DFT results

[ωB97X-D3(BJ)] intermediate of the gas-phase addition Mo((CH3)3CN)2(N(CH3)2)2 + BH3 → MoH(BH2NC(CH3)3)((CH3)3CN)(N(CH3)2)2, singlet state, old and new bonds both present: entropy relative to the separated reactants at 298 K and 1 bar = -188.0 J/(mol K), bond length d_Mo–B of the additional bond between the two reacting species = 2.54 Å, Mayer bond order of the additional Mo–B bond between the two reactants = 0.13, overall charge on the first reactant's atoms by Hirshfeld (stockholder) partitioning = 0.35 e
[ωB97X-D3(BJ)] reactant complex of the gas-phase protolysis Si(CH3)3(N(CH3)2) + CH3CH2OH → Si(CH3)3(OCH2CH3) + HN(CH3)2, S = 0: entropy relative to the separated reactants at 298 K and 1 bar = -160.1 J/(mol K), overall charge on the first reactant's atoms by Hirshfeld (stockholder) partitioning = 0.08 e